First-principles data

Cu2O(100) with 5.6 bridging OH per 100 Å² (model for the native oxide on copper), WCl5 adsorbed, 1.43 nm² supercell by r²SCAN+rVV10 (remark: not checked against measurements; a lower, reacted state exists; an electron probably moves on adsorption; includes a rearrangement of the surface) → ΔE_ads for the molecularly adsorbed state (negative = stable) -2.32 eV
OH-covered wurtzite CoO(0001) (5.7 bridging OH/nm²) as a model for the native oxide on Co, reaction O-H* + MoO2Cl2 → O-MoO2Cl* + HCl, 1.40 nm² supercell by r²SCAN+rVV10 (remark: this method missed its lab check on barriers; a lower path may exist; a structure isn't fully relaxed; includes a rearrangement of the surface; other bonds change too) → reaction barrier from the adsorbed state 1.45 eV
LaZn4 (Cmcm), r²SCAN geometry, c < a < b setting by PBEsol → a-axis ρ₀λ figure of merit in the constant-mean-free-path approximation 18.6 ×10⁻¹⁶ Ω m², resistivity–mean free path product for transport along b, constant-λ approximation 18.4 ×10⁻¹⁶ Ω m², (ρ₀λ)_c, constant mean free path 13.2 ×10⁻¹⁶ Ω m², resistivity times electron mean free path (same λ for all states, from the directional mean of the conductivity) 16.3 ×10⁻¹⁶ Ω m²
polar orthorhombic (Pca21) ZrO2 with Cd on 3.12% of the cation sites and compensating vacancies on 1.56% of the O sites, stress-free, one quasi-random Zr31CdO63 cell, lowest unconstrained path found for polarization reversal in 32 formula units by LDA (remark: not checked against measurements) → barrier height for polarization switching 22.8 meV per formula unit
m-ZrO2(-111) hydroxylated with 4.5 bridging OH nm⁻², 3-hexyne adsorbed, 1.33 nm² supercell by transition-state theory on rev-vdW-DF2//r²SCAN+rVV10 (remark: not checked against measurements) → Ea(molecular desorption, 250 °C) in the Arrhenius rate law 0.57 eV, 150 °C rate constant for desorption as the intact molecule, as log10(k/s⁻¹) 10.2, 250 °C rate constant for desorption as the intact molecule, as log10(k/s⁻¹) 11.6, 350 °C rate constant for desorption as the intact molecule, as log10(k/s⁻¹) 12.4, 450 °C rate constant for desorption as the intact molecule, as log10(k/s⁻¹) 13.0
hydrogen interstitial close to the amorphous HfO2/amorphous SiO2 interface, 2.5 Å inside a-SiO2 from interface 2, coordinated by 1 O (q = +1) or 1 Si (q = -1), EF = EV of a-HfO2, H2 molecule reference by HSE06 (remark: one site in one model; includes a wider rearrangement of the stack; the H stays a proton, with its electrons on the stack's own atoms; not checked against measurements) → E_f (q = 0) 1.57 eV
aqueous [Sn(SO4)(OH)2(H2O)3], octahedral, singlet, ligand bound by 1 sulfuryl O; ligand, in any protonation state: sulfate by ωB97M-V/SMD//B3LYP-D4 with no outer waters → IAO charge on Sn 2.00 e, total IAO charge on coordinated SO4 -1.44 e, mean IAO charge of the hydroxo ligands -0.53 e, average intrinsic atomic orbital (IAO) charge per coordinated water molecule 0.17 e, charge of the most positive hydrogen atom in the intrinsic atomic orbital basis 0.454 e
isolated neutral O–V diatomic system, lowest electronic state found, interaction energy divided by the bare nuclear Coulomb repulsion by scalar-relativistic r²SCAN (remark: not checked against measurements; r2SCAN's free V atom has a configuration that isn't the lowest in CCSD(T)) → screening function Φ(R = 1.3 Å) -0.00174, screening function Φ(R = 1.4 Å) -0.00297
gaseous Ru(cod)(CO)3, name: tricarbonyl(1,5-cyclooctadiene)ruthenium by binary-encounter-Bethe (BEB) theory on Hartree-Fock orbitals with an ωB97M-V threshold (remark: not checked against measurements; Hartree-Fock's electronic state may differ from DFT's) → total electron impact ionisation cross-section at 50 eV 28.3 Å², total electron impact ionisation cross-section at 70 eV 30.8 Å², total electron impact ionisation cross-section at 100 eV 30.6 Å², total electron impact ionisation cross-section at 200 eV 25.2 Å², total electron impact ionisation cross-section at 500 eV 15.2 Å², total electron impact ionisation cross-section at 1000 eV 9.30 Å²
Nb5Si3B (P6_3/mcm), r²SCAN geometry by PBEsol → a-axis ρ₀λ figure of merit in the constant-mean-free-path approximation 17.3 ×10⁻¹⁶ Ω m², (ρ₀λ)_c, constant mean free path 14.3 ×10⁻¹⁶ Ω m², resistivity times electron mean free path (same λ for all states, from the directional mean of the conductivity) 16.2 ×10⁻¹⁶ Ω m²
pseudomorphic Nb/Os(0001) by rev-vdW-DF2 (remark: the same calculation in r2SCAN+rVV10 missed its lab check on wetting) → energy change per atom on transferring metal from its unstrained bulk to monolayer 1 (negative when it wets) -0.11 eV, energy cost per atom of growing monolayer 2 from strain-free bulk metal 0.22 eV, energy cost per atom of growing monolayer 3 from strain-free bulk metal 0.32 eV, formation energy of the first monolayer per unit area, from the bulk metal and the bare substrate -0.26 J m-2, E_buried − E_overlayer per film atom, for the first monolayer under the top substrate layer 0.16 eV
P2O5-SiO2 glass with an atomic ratio Si:P of 8:1 (model composition Si32P4O74), one CO molecule, lowest-energy site in one cell, centered 3.23 Å from the nearest atom of the pristine glass, shortest contact C–O 3.14 Å by r²SCAN+rVV10 (remark: not checked against measurements; the glass is a bond-switching model) → solution energy (relative to the free gas, negative if bound) -0.37 eV, vibrational zero-point contribution to the solution energy E_sol 0.02 eV